gallium(III) nitride, Ca_Ga, charge +1, spin 1, about Cs symmetry, nucleus: Ga with 4 N at 1.93 to 1.95 Å, 4.68 Å from the atom with the most spin, mean of 2 alike
functional: DFT-HSE06
remark: the isotropic part lacks core polarization
⁶⁹Ga principal hyperfine coupling constant (smallest in magnitude): -1.52 MHz
intermediate-magnitude principal value of the ⁶⁹Ga hyperfine tensor: -5.99 MHz
⁶⁹Ga A-tensor eigenvalue of largest magnitude: -6.16 MHz

the reaction SiH3CH3* → CH3* + SiH3* on Si-terminated TaSi2(10-12) precovered with 3.9 N(CH3)2 per nm², 1.53 nm² cell
functional: RPBE//rev-vdW-DF2
remark: not checked against measurements; an adsorbed state may be short-lived; the surface itself rearranges; the layer rearranges into a higher form than its reference, and a lower one may exist
Δ_rE for separately adsorbed species: 0.91 eV

aqueous cleavage of the Si-Si bond of SiF-Si at a corner of a ten-atom cage cut from silicon and capped with H, as on a (111) face (a cluster model of silicon) by HF with H3O⁺, 3 further explicit waters, etchant at 1 mol/L, its parts already together, an alternative to the lowest path found, associative path
functional: LC-ωPBE-D3(BJ)/SMD//B3LYP-D4
remark: this method missed its lab check; rough, as a constrained structure stands in for a saddle
Gibbs free energy barrier at 25 °C (largest rise from the reactants or any preceding minimum): 147.1 kJ mol⁻¹

hydroxylated m-HfO2(-111) slab with 2.3 singly coordinated and 2.3 bridge-bonded OH groups per nm² of surface, Br atom (in Br2HHfO; bonded to Hf) of the adsorbed product of the step O-HfBr3* + H2O → O-HfBr2(OH)* + HBr (earlier: HfBr4 binds at O-H and loses Br as HBr), coverage 0.76 per nm²
functional: HSE06 ΔSCF on r²SCAN+rVV10 geometries
remark: not checked against measurements; the product may have lower forms
Br 3d5/2 binding energy shift relative to Br bonded to Hf in gas-phase HfBr4: -2.11 eV

amorphous InZnO_x (In/Zn = 1/5), O atom (bonded to 1 In and 3 Zn; 3.33 Å from the defect) at an O vacancy holding two H (charge 0; as two H on metals; the missing O was bonded to 4 Zn; nearest metals Zn at 1.9 Å, Zn at 1.9 Å, Zn at 2.3 Å, Zn at 2.4 Å and Zn at 3.1 Å)
functional: DFT-r2SCAN
remark: such values missed their lab check; a learned potential made the glass
¹⁷O QCC (C_Q): 1.59 MHz
electric field gradient asymmetry parameter: 0.77

Zn_n (n = 6) on bare rutile-phase TiO2(110), lowest form found, unreacted with the surface
functional: HSE06+D3(BJ)//r²SCAN+rVV10
remark: the same calculation in r2SCAN+rVV10 missed its lab check; the program warned about an electronic state; depends on the slab's thickness; the flat form isn't level
energy gain per atom on clustering of isolated adatoms (positive if clustering is favorable): 0.53 eV
E_b/n relative to isolated gas-phase atoms (positive = bound): 0.86 eV
energy to split into supported clusters of 4 and 2 atoms: 0.76 eV

interstitial O near the interface of HfO2 on Si(001), 0.9 Å into the amorphous HfO2 from interface 2, the lower (001) face of Si against HfO2, bonded to 1 Hf + 1 Si at charge 0, bonded to 1 Hf + 1 Si at charge -2
functional: DFT-HSE06
remark: one site in one model; one charge is only metastable; its rebonding leaves an atom further out short of a bond; the defect moves or rebonds away from this site; this method missed its lab check; includes rebonding
vertical transition level relative to the Si valence band maximum, q = -1 → 0: 0.10 eV
lattice relaxation energy following the vertical -1 → 0 transition: 3.19 eV
configuration coordinate displacement ΔQ for the 0/-1 transition: 12.3 amu^½ Å

gas-phase ligand-exchange reaction HfF4 + SiH2I2 → HfF3I + SiH2FI
functional: ωB97X-D3(BJ)
ΔS of reaction at 1 bar and 298 K: 16.2 J/(mol K)
ΔZPE of reaction: 1.9 kJ mol⁻¹